We ran DFT-HSE06 on HfGa$_{10}$La$_{10}$Sr$_{2}$SiO$_{36}$ in P3, #143 and found that its calculated band gap is 5.53 eV.

When W(110) on a polar orthorhombic hafnia-structured ZrO$_{2}$(100) substrate is calculated with r2SCAN+rVV10, the interfacial spacing d is 1.45 Å.

When TiCl$_{2}$ in bilayer form is calculated with r2SCAN+rVV10, the energy per unit area required to separate the layers is 0.201 J/m2, the interlayer shear stiffness is 12.2 GPa/nm and the z$_{min}$(upper-layer nuclei) − z$_{max}$(lower-layer nuclei) is 3.02 Å.

When SnIn$_{2}$MgN$_{4}$ in Pmn2$_{1}$, #31 is calculated with DFT-HSE06, the calculated E$_{g}$^dir is 1.51 eV and the calculated E$_{g}$^SOC is 1.51 eV.

We ran r2SCAN+rVV10 with HSE06 band edges on cubic NaCl(100) deposited on orthorhombic Bi$_{2}$SiO$_{5}$(110), fit 3 and found that its barrier height for holes going from the film to the substrate is -1.01 eV and its barrier height for electrons going from the substrate to the film is 1.93 eV.

We ran DFT-r2SCAN on the InAlAs$_{2}$(001)–Lu interface and found that its interfacial energy σ is -2.62 J/m2.

When Ta$_{4}$Ti$_{2}$Ge$_{2}$C$_{3}$N in R$\bar{3}$m, #166 is calculated with DFT-r2SCAN, the net spin moment is 0.00 Bohr magnetons per atom.

We ran r2SCAN+rVV10 on cubic KZnF$_{3}$(110) with a tetragonal SnO$_{2}$(100) overlayer and found that its work per unit area to separate the interface into two free surfaces is 1.63 J/m2, its d$_{min}$ (film–substrate) is 1.93 Å and its interfacial dipole shift is 1.16 eV.

When I-4 ZnAl2Te4(100) on C2/m Ga2O3(100) is calculated with r2SCAN+rVV10, the work per unit area to separate the interface into two free surfaces is 0.185 J/m2, the d$_{min}$ (film–substrate) is 3.16 Å and the interfacial dipole shift is -0.324 eV.

When Fm-3m Al(111) on Fm-3m Na2Te(111) is calculated with r2SCAN+rVV10, the d$_{min}$ (film–substrate) is 2.94 Å and the interfacial dipole shift is 1.18 eV.

We ran r2SCAN+rVV10 on orthorhombic AlGaN$_{2}$(100) [wurtzite (11-20)] with a cubic LuRh$_{2}$(100) overlayer (remark: this method failed a lab check: work of separation) and found that its work per unit area to separate the interface into two free surfaces is 2.94 J/m2.

When B1 MgO(100) with a tetragonal WSi$_{2}$(001) overlayer is calculated with r2SCAN+rVV10 (remark: this method failed a lab check: work of separation), the work per unit area to separate the interface into two free surfaces is 0.769 J/m2.

When hexagonal MoTe$_{2}$(0001) with a cubic KBr(100) overlayer is calculated with r2SCAN+rVV10, the work per unit area to separate the interface into two free surfaces is 0.215 J/m2, the d$_{min}$ (film–substrate) is 3.73 Å and the interfacial dipole shift is -0.266 eV.

We ran HSE06 with r2SCAN's spin-orbit shift on a HfSSe/W$_{0.75}$Mo$_{0.25}$Te$_{2}$ heterobilayer (remark: unreliable, as it has next to no gap) and found that its calculated band gap of the bottom layer is 1.22 eV and its calculated band gap of the top layer is 1.41 eV.

When pyroxene-type BiGaO$_{3}$(001) with a monoclinic Bi$_{2}$O$_{3}$(010) overlayer is calculated with r2SCAN+rVV10, the work per unit area to separate the interface into two free surfaces is 0.551 J/m2, the d$_{min}$ (film–substrate) is 1.86 Å and the interfacial dipole shift is -0.977 eV.

We ran r2SCAN+rVV10 on tetragonal SrS$_{2}$(112) with a cubic SrSe(100) overlayer, fit 2 and found that its work per unit area to separate the interface into two free surfaces is 0.627 J/m2, its d$_{min}$ (film–substrate) is 2.89 Å and its interfacial dipole shift is -0.0727 eV.